Computed values

r²SCAN predicts that YAgCr2O8 (I-4) has a 11 component of the elastic stiffness tensor in Voigt notation of 163 GPa, a 12 component of the elastic stiffness tensor in Voigt notation of 79.1 GPa, a 13 component of the elastic stiffness tensor in Voigt notation of 77.7 GPa, a 33 component of the elastic stiffness tensor in Voigt notation of 149 GPa, a 44 component of the elastic stiffness tensor in Voigt notation of 38.0 GPa and a 66 component of the elastic stiffness tensor in Voigt notation of 47.4 GPa.
r²SCAN gives AgZnAl14 (Amm2) a L* of 96, an a* of 0.00, a b* (CIELAB color) of 0.00 and a metric chroma C*ab of 1.
r²SCAN predicts that BaHo2ZnO5 (Pnma) has an average Ba Bader charge of 1.54 e, an average Ho Bader charge of 2.15 e, an average Zn Bader charge of 1.23 e and an average O Bader charge of -1.41 e.
r²SCAN predicts that Zr2Ni2AlBi (I-42d) has an electron effective mass m* of 0.67 m_e.